Simulation summary

Formula & System & Theory & Remark & Arithmetic mean of the Voigt and Reuss bulk moduli [GPa] & Shear modulus G (VRH) [GPa] \\
\hline
t-Hf$_{0.25}$Zr$_{0.75}$O$_2$ (space group P42/nmc) with uncompensated vacancies on 1.56% of the O sublattice & zero pressure, one Zr$_{24}$Hf$_8$O$_{63}$ SQS & r2SCAN+rVV10 & not checked against measurements & 198 & 75 \\
Zr-doped monoclinic (P21/c) HfO$_2$ with 50% of the cation sites substituted, the dopants filling adjacent cation planes in turn, normal to the polar phase's c axis & Hf$_{16}$Zr$_{16}$O$_{64}$ supercell, zero stress & r2SCAN+rVV10 & not checked against measurements & 180 & 99 \\
polar orthorhombic (Pca21) Hf$_{0.5}$Zr$_{0.5}$O$_2$ with Ba on 6.25% of the cation sites and Ta on 12.5% of the cation sites & zero pressure, one Hf$_{13}$Zr$_{13}$Ta$_4$Ba$_2$O$_{64}$ SQS & HSE06 & not checked against measurements & 143 & 90 \\
Pca2₁ HfO$_2$ with 6.25% Te on the cation sites & zero pressure, one Hf$_{30}$Te$_2$O$_{64}$ SQS & PBEsol & not checked against measurements & 212 & 108 \\
lanthanum- and silicon-doped Pca2_1 Hf$_{0.5}$Zr$_{0.5}$O$_2$ with the two dopants on 12.5% and 6.25% of the cation sites respectively and 3.12% of the O sites vacant for charge compensation & zero pressure, one Hf$_{13}$Zr$_{13}$La$_4$Si$_2$O$_{62}$ SQS & LDA & not checked against measurements & 165 & 64 \\
Pca2₁ Hf$_{0.5}$Zr$_{0.5}$O$_2$ with 12.5% Ce on the cation sites & zero pressure, one Hf$_{14}$Zr$_{14}$Ce$_4$O$_{64}$ SQS & r2SCAN+rVV10 & not checked against measurements & 215 & 104 \\
gadolinium- and gallium-doped Pca2_1 ZrO$_2$ with the two dopants on 3.12% and 3.12% of the cation sites respectively and 1.56% of the O sites vacant for charge compensation & zero pressure, one Zr$_{30}$GdGaO$_{63}$ SQS & r2SCAN & not checked against measurements & 199 & 93 \\
polar Pca2₁ ZrO$_2$ containing Sc on 18.8% of cation sites together with compensating O-site vacancies on 4.69% of O sites & zero pressure, one Zr$_{26}$Sc$_6$O$_{61}$ SQS & r2SCAN & not checked against measurements; a more distorted form of the stress-free polar phase is lower & 170 & 68 \\
polar orthorhombic Hf$_{0.5}$Zr$_{0.5}$O$_2$ (S.G. 29, Pca21), 1.56% O site vacancies, uncompensated & zero pressure, one Hf$_{16}$Zr$_{16}$O$_{63}$ SQS & r2SCAN & not checked against measurements & 211 & 111 \\
polar orthorhombic (Pca21) ZrO$_2$ with Sc on 6.25% of the cation sites and V on 6.25% of the cation sites & zero pressure, one Zr$_{28}$Sc$_2$V$_2$O$_{64}$ SQS & LDA & not checked against measurements & 183 & 88 \\
polar orthorhombic (Pca21) Hf$_{0.5}$Zr$_{0.5}$O$_2$ with Ga on 12.5% of the cation sites and Nb on 12.5% of the cation sites & zero pressure, one Hf$_{12}$Zr$_{12}$Ga$_4$Nb$_4$O$_{64}$ SQS & LDA & not checked against measurements; uncertain, as one strain is very soft & 194 & 96 \\
Hf$_{0.5}$Zr$_{0.5}$O$_2$ with the monoclinic P21/c structure, Ca acceptors on 9.38% of the cation sublattice, O-site vacancies (4.69%) providing charge compensation & zero pressure, one Zr$_{15}$Hf$_{14}$Ca$_3$O$_{61}$ SQS & r2SCAN+rVV10 & not checked against measurements & 195 & 86 \\
monoclinic Hf$_{0.5}$Zr$_{0.5}$O$_2$, space group P21/c, with Ge substituted on 25% of the cation sublattice & zero pressure, one Hf$_{12}$Zr$_{12}$Ge$_8$O$_{64}$ SQS & r2SCAN+rVV10 & not checked against measurements; the monoclinic phase is strongly distorted & 182 & 68 \\
polar orthorhombic (Pca21) ZrO$_2$ with Lu on 12.5% of the cation sites and Nb on 12.5% of the cation sites & zero pressure, one Zr$_{24}$Lu$_4$Nb$_4$O$_{64}$ SQS & r2SCAN & not checked against measurements & 180 & 99 \\
polar Pca2₁ phase of HfO$_2$ with 12.5 cat.% Al and compensating vacancies on 3.12% of O sites, the Al filling adjacent cation planes perpendicular to b in turn & Hf$_{28}$Al$_4$O$_{62}$ supercell, zero stress & PBEsol & not checked against measurements & 193 & 97 \\
polar Pca2₁ phase of ZrO$_2$ with 6.25 cat.% Y and F on 3.12% of anion sites & zero pressure, one Zr$_{30}$Y$_2$O$_{62}$F$_2$ SQS & r2SCAN & not checked against measurements & 200 & 102 \\
polar Pca2₁ HfO$_2$ containing Ca on 9.38% of cation sites together with compensating O-site vacancies on 4.69% of O sites & zero pressure, one Hf$_{29}$Ca$_3$O$_{61}$ SQS & HSE06 & not checked against measurements; the polar phase is strongly distorted; a more distorted form of the stress-free polar phase is lower & 186 & 80 \\
tetragonal (P42/nmc) ZrO2 with S on 6.25% of the anion sites & Zr$_{32}$O$_{60}$S$_4$ supercell, zero stress & r2SCAN+rVV10 & not checked against measurements; the tetragonal cell is distorted, and is tetragonal only on average & 177 & 58 \\
polar orthorhombic (Pca21) Hf$_{0.5}$Zr$_{0.5}$O$_2$ with In on 6.25% of the cation sites and Ta on 6.25% of the cation sites & zero pressure, one Hf$_{14}$Zr$_{14}$In$_2$Ta$_2$O$_{64}$ SQS & r2SCAN & not checked against measurements & 203 & 108 \\
gadolinium- and germanium-doped Pca2_1 Hf$_{0.5}$Zr$_{0.5}$O$_2$ with the two dopants on 12.5% and 6.25% of the cation sites respectively and 3.12% of the O sites vacant for charge compensation & zero pressure, one Hf$_{13}$Zr$_{13}$Gd$_4$Ge$_2$O$_{62}$ SQS & r2SCAN+rVV10 & not checked against measurements & 198 & 83 \\
polar Pca2₁ ZrO$_2$ containing Bi on 12.5% of cation sites together with compensating O-site vacancies on 3.12% of O sites & zero pressure, one Zr$_{28}$Bi$_4$O$_{62}$ SQS & HSE06 & not checked against measurements; uncertain, as one strain is very soft & 159 & 78 \\
Pca2₁ Hf$_{0.5}$Zr$_{0.5}$O$_2$ with 12.5% C on the cation sites & zero pressure, one Hf$_{14}$Zr$_{14}$C$_4$O$_{64}$ SQS & PBEsol & not checked against measurements; uncertain, as one strain is very soft & 160 & 62 \\
polar orthorhombic (Pca21) ZrO$_2$ with Gd on 3.12% of the cation sites and Ta on 3.12% of the cation sites & zero pressure, one Zr$_{30}$GdTaO$_{64}$ SQS & HSE06 & not checked against measurements & 203 & 106 \\
polar orthorhombic (Pca21) HfO2 with Gd on 6.25% of the cation sites, Ce on 3.12% of the cation sites and compensating vacancies on 1.56% of the O sites & stress-free, one quasi-random Hf29Gd2CeO63 cell & PBEsol & not checked against measurements & 210 & 100 \\